full-Heusler Co₂FeSi, pair: Co Fe / PET-OMATPES, in a cluster expansion on structures that the potential relaxed and DFT didn't / disordering temperature by a learned potential's cluster expansion: 3730 K / share of antisites at 1000 K by a learned potential's cluster expansion: 0.7 % / ordering energy by a learned potential's cluster expansion: 150 meV per atom
orthorhombic CrPb₃₁Se₃₂ (#42) / r2SCAN+rVV10 (remark: the magnetic order is undecided) / net moment: 0.06 μB per atom
orthorhombic BC₃Lu₃ (#63) / r2SCAN / bulk modulus: 131 GPa
rhombohedral Ca₂O₆SbY (#148) / an estimate of Ce³⁺'s light (r2SCAN+U ΔSCF and a learned potential's force constants, scaled to measurement) / estimated energy of Ce³⁺'s 5d-4f emission: 2.36 eV
tetragonal AlCa₂Cu₃Ge₄ (#115) / r2SCAN / shear modulus: 47 GPa / Young's modulus: 119 GPa
triclinic C₁₆LaTa₈Ti₇(301) slab (#2) / r2SCAN / surface energy: 1.29 J/m²
tetragonal Ba₂IInO₃ (#129) / the study of doping limits (r2SCAN+rVV10, against HSE06's band edges) / n-type doping limit below the conduction-band bottom: 0.38 eV / p-type doping limit above the valence-band top: 0.89 eV
hexagonal MgN₃Ta₂ (#193) / r2SCAN / density: 11.60 g/cm³ / energy above competing phases: -64 meV/atom / cohesive energy: 6.74 eV/atom